| formula | case | method | remark | result |
|---|---|---|---|---|
| amorphous Zn2SiO4 | reaction Si-O + CH3OH → Si-OCH3 + H-O of one molecule with one Si-O bond, at one 1.58 Å bond picked for a low transition state, with the attacked Si bonded to 4 O, and the leaving O to 1 Si and 1 Zn at an angle of 136° to the bond | r²SCAN+rVV10 | this method missed its lab check on reaction energies; a learned potential made the glass; other bonds change too; the search is unsure in glasses with a metal; the attacked bond doesn't fully break; counted from a lower form of the glass | reaction energy relative to the gas-phase molecule and the pristine glass (negative = exothermic) -0.13 eV |
| isolated Al adatom on Pd(111) at an A step (square microfacet) | - | transition-state theory on r²SCAN+rVV10 with PBEsol's prefactor | this method missed its lab check on barriers; the adatom is metastable, as it's lower once it enters or rearranges the surface; the slab's magnetism may be an artefact | edge-diffusion jump rate per path along the base of the step at 25 °C 700 s⁻¹; edge-diffusion jump rate per path along the base of the step at 100 °C 71000 s⁻¹; edge-diffusion jump rate per path along the base of the step at 250 °C 1.4e+07 s⁻¹; edge-diffusion jump rate per path along the base of the step at 400 °C 2.6e+08 s⁻¹ |